Computed values

According to r²SCAN, Pd at the (21-31) twin boundary in hcp Ru (most stable site, one solute atom per 0.93 nm²) has a shortest Pd-Ru distance from the solute of 2.61 Å, a Bader charge of the Pd solute of -0.30 e and a Voronoi volume of the Pd solute of 15.4 Å³.